{"compound": "chalcopyrite MgGeAs2", "system": "(001) surface plane, terminated by a half layer of As over MgGe", "method": "DFT (r2SCAN)", "ESS − EV (filled surface states) [eV]": 0.13, "unoccupied surface-state position below the conduction band edge [eV]": 0.33, "direction-averaged surface stress (tensile positive) [N/m]": 1.0}
{"compound": "BaNdSn2S6", "space_group": "Pmc2_1, No. 26", "system": "(010) surface plane, terminated by S over S and Ba", "method": "DFT (r2SCAN)", "remark": "4f levels left out", "ESS − EV (filled surface states) [eV]": 0.11, "direction-averaged surface stress (tensile positive) [N/m]": 0.6}
{"compound": "elpasolite Cs2KFeF6", "system": "(100) surface plane, terminated by a half layer of Cs over F", "method": "r2SCAN+U", "ESS − EV (filled surface states) [eV]": 0.18, "direction-averaged surface stress (tensile positive) [N/m]": 0.3}
{"compound": "V2SiO5", "space_group": "Fddd, No. 70", "system": "(001) surface plane, terminated by a half layer of V over 2 O", "method": "r2SCAN+U", "ESS − EV (filled surface states) [eV]": 0.48, "direction-averaged surface stress (tensile positive) [N/m]": -0.4}
{"compound": "SrNi(SeO4)2", "space_group": "R-3, No. 148", "system": "(10-14) surface plane, terminated by O over O and O", "method": "r2SCAN+U", "ESS − EV (filled surface states) [eV]": 0.15, "direction-averaged surface stress (tensile positive) [N/m]": 0.8}
{"compound": "La3Bi5O12", "space_group": "I-43m, No. 217", "system": "(100) surface plane, terminated by a half layer of La2Bi4 over Bi", "method": "DFT (r2SCAN)", "ESS − EV (filled surface states) [eV]": 0.21, "direction-averaged surface stress (tensile positive) [N/m]": 0.3}
{"compound": "half-Heusler TiIrSb", "space_group": "F-43m", "system": "(110) surface, ending in TiIrSb over TiIrSb", "method": "DFT (r2SCAN)", "ESS − EV (filled surface states) [eV]": 0.13, "unoccupied surface-state position below the conduction band edge [eV]": 0.64, "direction-averaged surface stress (tensile positive) [N/m]": 1.9}
{"compound": "K2NaCo(CN)6", "space_group": "P21/c", "system": "(001) surface, ending in N over K and C", "method": "DFT (r2SCAN)", "ESS − EV (filled surface states) [eV]": 0.26, "direction-averaged surface stress (tensile positive) [N/m]": 0.0}